First-principles data

HSE06 hybrid DFT run on diamond cubic Si (Fd-3m, cubic), complex formed by a substitutional gold atom and a substitutional indium atom, total magnetization (μB): 2 for q = 0, 1 for q = -1 (remark: the spin is unsure; such values missed their lab check) finished: FWHM at 0 K of the luminescence from electron capture by a centre of charge 0 = 0.10 eV, FWHM at 0 K of the luminescence from hole capture by a centre of charge -1 = 0.10 eV
DD-r²SCAN run on monoclinic HfO2, nitrogen dopant on an oxygen site, O site surrounded by 3 Hf atoms averaging 2.08 Å away, m_tot(q = +2) = 1 μB, m_tot(q = +1) = 0 μB, q = +1 not in its ground-state configuration (remark: it has rearranged away from the named sites; one charge is never the lowest (negative U); the host also self-traps holes; such values missed their lab check) finished: FWHM at 0 K of the luminescence from hole capture by a centre of charge +1 = 0.57 eV
HISS run on β-Ga2O3, technetium dopant on a gallium site, Ga sublattice position coordinated by 6 O atoms, mean separation 2.00 Å, total spin magnetization 3 μB (charge state +1), 2 μB (charge state 0) (remark: the host also self-traps holes; such values missed their lab check) finished: FWHM at 0 K of the luminescence from hole capture by a centre of charge 0 = 0.56 eV
HSE06 hybrid DFT run on β-Si3N4 (P6_3/m, hexagonal), silicon vacancy, total magnetization (μB): 1 for q = -1, 0 for q = -2 (remark: such values missed their lab check) finished: FWHM at 0 K of the luminescence from electron capture by a centre of charge -1 = 0.64 eV